Computed values

According to PET-OMAD-S (machine-learned potential), trigonal BaSrCu2Si2 in P-3m1 has a C44 of 26.20 GPa, a νH of 0.323, a longitudinal acoustic velocity (polycrystalline average) of 4.158 km/s, a transverse sound velocity vt of the polycrystalline aggregate of 2.126 km/s and a Debye temperature from elastic constants of 248.8 K.

At the PET-OMat-S (machine-learned potential) level, tetragonal HfTiCoIn in P4mm shows a C44 of 22.75 GPa, a νH of 0.402, a longitudinal acoustic velocity (polycrystalline average) of 3.926 km/s, a transverse sound velocity vt of the polycrystalline aggregate of 1.588 km/s and a Debye temperature from elastic constants of 206.3 K.

According to PET-OMat-S (machine-learned potential), tetragonal NiCuTe in P4/nmm has a C44 of 31.37 GPa, a νH of 0.358, a longitudinal acoustic velocity (polycrystalline average) of 4.000 km/s, a transverse sound velocity vt of the polycrystalline aggregate of 1.879 km/s and a Debye temperature from elastic constants of 249.0 K.

At the PET-MAD-S 1.6 (machine-learned potential) level, Mg2AgInSe4 in I-42m shows a C44 of 22.06 GPa, a νH of 0.355, a longitudinal acoustic velocity (polycrystalline average) of 3.868 km/s, a transverse sound velocity vt of the polycrystalline aggregate of 1.832 km/s and a Debye temperature from elastic constants of 204.3 K.

At the GGA-PBEsol level, Pb3SnS2Se2 in P4/mmm shows a C44 of 16.53 GPa, a νH of 0.276, a longitudinal acoustic velocity (polycrystalline average) of 3.590 km/s, a transverse sound velocity vt of the polycrystalline aggregate of 1.996 km/s and a Debye temperature from elastic constants of 221.8 K.

According to PET-OMat-S (machine-learned potential), tetragonal HfCoPt2 in P4/mmm has a C44 of 136.1 GPa and a νH of 0.281.

At the PET-OMat-S (machine-learned potential) level, Co3PtNi2 in I41/amd shows a C44 of 135.3 GPa, a νH of 0.265, a longitudinal acoustic velocity (polycrystalline average) of 5.038 km/s, a transverse sound velocity vt of the polycrystalline aggregate of 2.848 km/s and a Debye temperature from elastic constants of 415.3 K.

At the SevenNet-0 (machine-learned potential) level, tetragonal Sc2In3 in P4/m shows a C44 of 22.97 GPa, a νH of 0.399, a longitudinal acoustic velocity (polycrystalline average) of 3.683 km/s, a transverse sound velocity vt of the polycrystalline aggregate of 1.509 km/s and a Debye temperature from elastic constants of 178.8 K.

According to MACE-MPA-0 (machine-learned potential), Hf4CuZn in P4/mmm has a C44 of 86.76 GPa, a νH of 0.296, a longitudinal acoustic velocity (polycrystalline average) of 3.966 km/s, a transverse sound velocity vt of the polycrystalline aggregate of 2.136 km/s and a Debye temperature from elastic constants of 264.8 K.

According to PET-MAD-S 1.6 (machine-learned potential), YCuZn in P-62m has a C44 of 51.51 GPa, a νH of 0.301, a longitudinal acoustic velocity (polycrystalline average) of 4.316 km/s, a transverse sound velocity vt of the polycrystalline aggregate of 2.302 km/s and a Debye temperature from elastic constants of 289.0 K.

At the r²SCAN level, tetragonal Rb2ZrCl6 in I4/m shows a C44 of 7.52 GPa, a νH of 0.283, a longitudinal acoustic velocity (polycrystalline average) of 2.692 km/s, a transverse sound velocity vt of the polycrystalline aggregate of 1.482 km/s and a Debye temperature from elastic constants of 158.8 K.

According to PET-OMat-S (machine-learned potential), tetragonal VNi in P4/mmm has a C44 of 124.1 GPa, a νH of 0.304, a longitudinal acoustic velocity (polycrystalline average) of 6.347 km/s, a transverse sound velocity vt of the polycrystalline aggregate of 3.365 km/s and a Debye temperature from elastic constants of 491.0 K.